Computed values

Formula & Case & Theory & Remark & Result \\
\hline
gas-phase reaction IrCp(chd) + NH3 → Ir(NH2)(chd) + CpH & chd: 1,3-cyclohexadiene & ωB97M-V//PBE0-D3(BJ) & not checked against measurements & ΔH(298 K) of reaction 198.6 kJ mol⁻¹; Gibbs free energy of reaction at 298 K and 1 bar 186 kJ mol⁻¹; Gibbs free energy of reaction at 500 K and 1 bar 177 kJ mol⁻¹; Gibbs free energy of reaction at 700 K and 1 bar 168 kJ mol⁻¹ \\
gas-phase reaction MoCl5 + Si(OCH3)(OSiH3)3 → Mo(OSi(OSiH3)3)Cl4 + CH3Cl & second reactant: a molecular model of a methoxy group; surface modeled: silica & r2SCAN-D4//ωB97X-D3(BJ) & not checked against measurements & molar reaction enthalpy Δ$_{r}$H at T = 298 K -61.5 kJ mol⁻¹ \\
formation of RhH$_{2}$(acac)(cod) from Rh(acac)(cod) and H$_{2}$ by gas-phase oxidative addition & acac: acetylacetonate, cod: 1,5-cyclooctadiene & PBE0-D3(BJ)//ωB97X-D3(BJ) & the same calculation in ωB97M-V missed its lab check on transition metals' reaction enthalpies; a species has a lower, rearranged form & molar reaction enthalpy Δ$_{r}$H at T = 298 K 57.8 kJ mol⁻¹ \\
the gas-phase reaction AlH2Ph → AlH + C6H6 & - & PBE0-D3(BJ) & not checked against measurements & ΔH(298 K) of reaction 126.7 kJ mol⁻¹; ΔrS(298 K, 1 bar) 118 J/(mol K) \\
gas-phase reaction Al(CH2CHCH2)(CH3)2 → Al(CH2CHCH)(CH3) + CH4 & - & ωB97M(2)//PBE0-D3(BJ) & not checked against measurements & enthalpy change for the reaction at 298 K 83.5 kJ mol⁻¹ \\
the gas-phase reaction ZnMe(NHMe) → ZnHMe + HN=CH2 & - & ωB97M-V//PBE0-D3(BJ) & not checked against measurements & ΔH(298 K) of reaction 114.4 kJ mol⁻¹; Gibbs free energy of reaction at 298 K and 1 bar 78 kJ mol⁻¹; Gibbs free energy of reaction at 500 K and 1 bar 51 kJ mol⁻¹; Gibbs free energy of reaction at 700 K and 1 bar 24 kJ mol⁻¹ \\
the gas-phase ligand exchange GeCl4 + Zn(C2H5)2 → GeCl3CH2CH3 + Zn(C2H5)Cl & - & ωB97M-V//ωB97X-D3(BJ) & not checked against measurements & molar reaction enthalpy Δ$_{r}$H at T = 298 K -125.0 kJ mol⁻¹; Gibbs free energy of reaction at 100 °C and 1 bar -128.6 kJ mol⁻¹; Gibbs free energy of reaction at 200 °C and 1 bar -129.5 kJ mol⁻¹; Gibbs free energy of reaction at 300 °C and 1 bar -130.3 kJ mol⁻¹; Gibbs free energy of reaction at 400 °C and 1 bar -131.2 kJ mol⁻¹ \\
gas-phase reaction Ta(OEt)5 + H2O → Ta(OH)(OEt)4 + EtOH & - & ωB97M-V//PBE0-D3(BJ) & not checked against measurements & ΔH(298 K) of reaction 12.0 kJ mol⁻¹; Gibbs free energy of reaction at 298 K and 1 bar 4 kJ mol⁻¹; Gibbs free energy of reaction at 500 K and 1 bar -3 kJ mol⁻¹; Gibbs free energy of reaction at 700 K and 1 bar -11 kJ mol⁻¹ \\
homogeneous gas reaction MoOCl$_{3}$ + SiH$_{4}$ → MoH(SiH$_{3}$O)Cl$_{3}$ (addition route) & - & ωB97M-V//ωB97X-D3(BJ) & not checked against measurements & molar reaction enthalpy Δ$_{r}$H at T = 298 K -34.7 kJ mol⁻¹; Gibbs free energy of reaction at 100 °C and 1 bar 14.7 kJ mol⁻¹; Gibbs free energy of reaction at 200 °C and 1 bar 28.7 kJ mol⁻¹; Gibbs free energy of reaction at 300 °C and 1 bar 42.6 kJ mol⁻¹; Gibbs free energy of reaction at 400 °C and 1 bar 56.5 kJ mol⁻¹ \\
gas-phase formation of IrHF$_{5}$ and SiF(CH$_{3}$)$_{3}$ from IrF$_{6}$ and SiH(CH$_{3}$)$_{3}$ via ligand exchange & - & PBE0-D3(BJ)//ωB97X-D3(BJ) & not checked against measurements; strong spin-orbit coupling is left out & molar reaction enthalpy Δ$_{r}$H at T = 298 K -160.4 kJ mol⁻¹ \\
the gas-phase ligand exchange WCl6 + SiH2I2 → WCl5I + SiH2ClI & - & CCSD(T)//ωB97X-D3(BJ) & not checked against measurements & molar reaction enthalpy Δ$_{r}$H at T = 298 K -9.6 kJ mol⁻¹ \\
the gas-phase reaction GeH3(OiPr) → GeH4 + Me2CO & - & PBE0-D3(BJ) & not checked against measurements & ΔH(298 K) of reaction 65.7 kJ mol⁻¹; ΔrS(298 K, 1 bar) 145 J/(mol K) \\
protonolysis reaction PtCl₂(CO)₂(g) + N₂H₄(g) → Pt(NH₂NH)Cl(CO)₂(g) + HCl(g) & - & CCSD(T)//ωB97X-D3(BJ) & the same calculation in ωB97M-V missed its lab check on transition metals' reaction enthalpies & molar reaction enthalpy Δ$_{r}$H at T = 298 K 47.7 kJ mol⁻¹ \\
gas-phase reaction SiI3CH2CHCH2 → SiI2CHCHCH2 + HI & - & PBE0-D3(BJ) & not checked against measurements & enthalpy change for the reaction at 298 K 284.6 kJ mol⁻¹; entropy change of the reaction at 298 K and 1 bar 153 J/(mol K) \\
gas-phase reaction PtCl2(CO)2 → PtCl2(CO) + CO & - & optB88-vdW//PBE0-D3(BJ) & not checked against measurements & enthalpy change for the reaction at 298 K 171.6 kJ mol⁻¹ \\
gas-phase reaction SbH2(OSiMe3) → SbH + SiMe3(OH) & - & ωB97M(2)//PBE0-D3(BJ) & not checked against measurements & ΔH(298 K) of reaction 107.6 kJ mol⁻¹ \\
gas-phase reaction CoCl$_{2}$ + HI → CoClI + HCl & - & PW6B95-D3(BJ)//ωB97X-D3(BJ) & the same calculation in ωB97M-V missed its lab check on transition metals' reaction enthalpies & molar reaction enthalpy Δ$_{r}$H at T = 298 K -17.2 kJ mol⁻¹ \\
the gas-phase reaction SnH3(NMe2) → SnH4 + MeN=CH2 & - & r2SCAN-D4//PBE0-D3(BJ) & not checked against measurements & ΔH(298 K) of reaction 80.0 kJ mol⁻¹ \\
gas-phase reaction Hf(N(CH3)2)3Cp → Hf(N(CH3)2)2(CH3N)Cp + CH3 & - & ωB97M(2)//PBE0-D3(BJ) & not checked against measurements & enthalpy change for the reaction at 298 K 345.8 kJ mol⁻¹ \\
gas-phase reaction GaH2(SiMe3) → GaH + SiHMe3 & - & CCSD(T)//PBE0-D3(BJ) & not checked against measurements & ΔH(298 K) of reaction 54.9 kJ mol⁻¹ \\
gas-phase reaction Ta(CH3O)5 → TaH(CH3O)4 + HCHO & - & CCSD(T)//PBE0-D3(BJ) & not checked against measurements & enthalpy change for the reaction at 298 K 217.4 kJ mol⁻¹ \\
gas-phase protolysis Rh(acac)(cod) + HI → Rh(cod)I + Hacac & Hacac: acetylacetone (enol), acac: acetylacetonate, cod: 1,5-cyclooctadiene & r2SCAN-D4//ωB97X-D3(BJ) & the same calculation in ωB97M-V missed its lab check on transition metals' reaction enthalpies & molar reaction enthalpy Δ$_{r}$H at T = 298 K 28.3 kJ mol⁻¹ \\
gas-phase formation of SiH$_{2}$(CH$_{3}$)$_{2}$ and AlH$_{2}$(CH$_{3}$) from SiH(CH$_{3}$)$_{3}$ and AlH$_{3}$ via ligand exchange & - & r2SCAN-D4//ωB97X-D3(BJ) & not checked against measurements & molar reaction enthalpy Δ$_{r}$H at T = 298 K -1.2 kJ mol⁻¹ \\
the gas-phase ligand exchange Ga(CH3)3 + AlCl3 → Ga(CH3)2Cl + Al(CH3)Cl2 & - & CCSD(T)//ωB97X-D3(BJ) & not checked against measurements & molar reaction enthalpy Δ$_{r}$H at T = 298 K -7.1 kJ mol⁻¹ \\